Computed values

Compound & System & Functional & Remark & Result \\
\hline
vacuum-separated ZrO$_2$ (001) slab containing 8 cation planes and constructed from the nonpolar orthorhombic structure (space group Pbcn) & indexing cell: 5.0 × 5.6 × 5.2 Å, adsorbates: none & one-shot HSE06 on r²SCAN+rVV10 orbitals and geometries & not checked against measurements; the Pbcn crystal isn't quite a minimum; the film left that phase as it relaxed, and what it became depends on the search; the k-mesh can miss a band edge & VBM depth below the mean vacuum level of the two faces 8.41 eV; χ (mean of both faces) 3.27 eV; calculated band gap (counting any surface states) 5.1 eV \\
free-standing (110) slab of polar orthorhombic (Pca21) Hf$_{0.5}$Zr$_{0.5}$O$_2$ with 8 cation layers & polarization along c, alternating Hf and Zr planes, 3 O per 37 Å² cell on each surface replaced by 2 F each & one-shot HSE06 on r²SCAN+rVV10 orbitals and geometries & this method missed its lab check; it may have no barrier to the lower form; only metastable; the k-mesh can miss a band edge & ionisation energy from the bulk band edge (mean of both faces) 10.58 eV \\
M-phase (P21/c) HfO$_2$ (011) film with 8 layers of metal ions and vacuum on both sides & H$_2$O coverage of 4 per 37 Å² on each side & one-shot HSE06 on r²SCAN+rVV10 orbitals and geometries & not checked against measurements; some molecules are loosely bound and turn easily; sensitive to the arrangement of H; the k-mesh can miss a band edge & VBM depth below the mean vacuum level of the two faces 5.99 eV \\